First-principles data

When Ge<sub>2</sub>Zr (space group Cmcm) is calculated with r²SCAN, the ratio of the second-greatest to the greatest of the three principal plasma energies is 0.99, the share of sunlight that a flat surface absorbs is 43 %, the transmittance of daylight through a film 10 nm thick is 17 %, the plasmonic quality −ε1/ε2 at 633 nm is 0.00, the reflectance at 633 nm is 57 % and the contrast of the reflectance between polarisations at 633 nm is 6 points.
We ran r²SCAN on CoMn<sub>8</sub> (space group I4/mmm) and found that its ratio of the second-greatest to the greatest of the three principal plasma energies is 0.81, its share of sunlight that a flat surface absorbs is 47 %, its transmittance of daylight through a film 10 nm thick is 33 %, its plasmonic quality −ε1/ε2 at 250 nm is 0.348, its reflectance at 250 nm is 51 % and its contrast of the reflectance between polarisations at 250 nm is 1 points.
When MoSi2-type FeAl2 (space group I4/mmm) is calculated with r²SCAN (remark: only rough, in a semimetal), the ratio of the second-greatest to the greatest of the three principal plasma energies is 0.95.
We ran r²SCAN on B<sub>2</sub>Cr<sub>5</sub>Si (space group I4/mcm) and found that its ratio of the second-greatest to the greatest of the three principal plasma energies is 1, its share of sunlight that a flat surface absorbs is 45 %, its transmittance of daylight through a film 10 nm thick is 20 %, its plasmonic quality −ε1/ε2 at 350 nm is 0.00, its reflectance at 350 nm is 48 % and its contrast of the reflectance between polarisations at 350 nm is 4 points.